Computed values

PBE run on Ca2Mg3Si (space group R-3m), point defect Sb_Si, 1 in 4 finished: density of states within about 0.4 eV of the Fermi level = 0.614 states/eV per atom
revPBE run on CuPt (space group P4/mmm) (remark: doubtful) finished: density of states within about 0.4 eV of the Fermi level = 0.830 states/eV per atom
PBEsol run on Ni3Cu3Sb2 (space group P-4m2), point defect Bi_Sb (next to 8 Cu and 4 Ni), 1 in 8 finished: density of states within about 0.4 eV of the Fermi level = 0.536 states/eV per atom
PBEsol run on ordered Zn0.25Cd0.75Te (space group Pm-3m) finished: density of states within about 0.4 eV of the Fermi level = 0.379 states/eV per atom
rSCAN run on ScTi3N4 (space group Pm-3m) finished: density of states within about 0.4 eV of the Fermi level = 0.375 states/eV per atom
PBEsol run on Ti5Al2C3 MAX phase, point defect Pb_Al, 16.7% Pb finished: density of states within about 0.4 eV of the Fermi level = 0.340 states/eV per atom
LDA run on NbWTi2O8 (space group Pm) (remark: doubtful: the cell isn't fully relaxed) finished: density of states within about 0.4 eV of the Fermi level = 0.420 states/eV per atom
PBE run on Ag5Pb2O6 (space group P-31m) finished: density of states within about 0.4 eV of the Fermi level = 0.111 states/eV per atom
r2SCAN run on HfFeGe (space group P31m), point defect V_Ge (q = 0) (next to 3 Fe and 6 Hf), 27-atom cell finished: density of states within about 0.4 eV of the Fermi level = 0.681 states/eV per atom, spin polarisation near the Fermi level = -30.26 %, net spin moment of the cell = 15.99 μB, largest spin moment on one atom = 2.401 μB
PBE run on SnBi2Se3 (space group Immm) finished: density of states within about 0.4 eV of the Fermi level = 0.474 states/eV per atom
LDA run on Sn4Te3S3Se2, sheet finished: density of states within about 0.4 eV of the Fermi level = 0.213 states/eV per atom
LDA run on Ag5Zn8 (space group I-43m), point defect Mg_Zn (12-fold site), 1 in 16 (remark: doubtful: the k-mesh, or the interpolation on it, may be too coarse) finished: density of states within about 0.4 eV of the Fermi level = 0.196 states/eV per atom